Simulation summary

Q: What does DFT (PBEsol) give for HgCd3SSeTe2 (Amm2)?
A: The mean atomic volume is 30.3 Å³ per atom.

Q: What does DFT (PBEsol) give for Zn2CdMgTe4 (I-42m)?
A: The lowest optical-branch frequency at the BZ center (negative for an imaginary mode) is 45.07 cm^-1.

Q: What does DFT (PBEsol) give for Sr2LaNbO6 (R-3)?
A: The electron effective mass m* is 0.85 m_0.

Q: What does DFT (PBEsol) give for beryllium telluride (P42/mnm)?
A: The lowest optical-branch frequency at the BZ center (negative for an imaginary mode) is 21.20 cm^-1, the direction-averaged lattice contribution to the thermal conductivity at 300 K is 26.00 W/(m·K), the phonon thermal conductivity κ_ph in the plane normal to c at 300 K is 20.39 W/(m·K), the κ_L,c(300 K) is 37.22 W/(m·K) and the average lattice thermal conductivity of the isotopically pure crystal at 300 K is 31.06 W/(m·K).

Task: estimate the DFT (PBEsol) result for CrSnO4 (P213).
Answer: E_f -1.68 eV per atom

Task: estimate the r2SCAN+D3(BJ) result for ZrLiNO (Pmmn).
Answer: mean atomic volume 10.8 Å³ per atom

Task: estimate the DFT (PBEsol) result for ZnSiO3 (P-1).
Answer: polycrystalline shear modulus in the Voigt-Reuss-Hill approximation 28.14 GPa, aggregate Young's modulus Y (VRH) 74.48 GPa, Hill-averaged Poisson ratio 0.323, polycrystalline longitudinal sound velocity 5.350 km/s and shear sound speed (polycrystalline) 2.734 km/s

Q: What does DFT (PBEsol) give for HgPtTaLi (F-43m)?
A: The ε(0) is 30.7.

Q: What does DFT (PBEsol) give for Ga5PBi2Sb2 (R3m)?
A: The mean atomic volume is 28.0 Å³ per atom.

Task: estimate the SevenNet-0 (machine-learned potential) result for Nb2SnSrO8 (C2/m).
Answer: bulk modulus K 51 GPa

Q: What does DFT (r2SCAN) give for Y2CrN (R-3m) (-1.5% biaxial strain in the (0001) plane)?
A: The magnetic moment is 0.75 μB/atom.

Q: What does PET-OMat-S (machine-learned potential) give for Rb3KO2 (P-4m2)?
A: The polycrystalline shear modulus in the Voigt-Reuss-Hill approximation is 11.76 GPa, the aggregate Young's modulus Y (VRH) is 30.70 GPa, the C11 is 42.03 GPa, the C12 is 29.85 GPa, the C13 is 6.86 GPa and the C33 is 65.47 GPa.

Task: estimate the DFT (PBEsol) result for Ga2CaSiP2N2 (Fmm2).
Answer: mean atomic volume 15.9 Å³ per atom

Task: estimate the BLYP result for CaYNO (P4/mmm).
Answer: mean atomic volume 15.0 Å³ per atom

Q: What does DFT (r2SCAN) give for Zn2C (P63/mmc)?
A: The theoretical density is 5.666 g/cm^3, the mean nearest-neighbour distance is 2.123 Å, the lattice constant a is 3.372 Å, the c is 8.498 Å and the average of the 3 shortest interatomic distances from the Zn site is 2.123 Å.

Task: estimate the r2SCANh result for Al2Ga2As3Sb (Cmm2).
Answer: theoretical minimum direct band gap 1.256 eV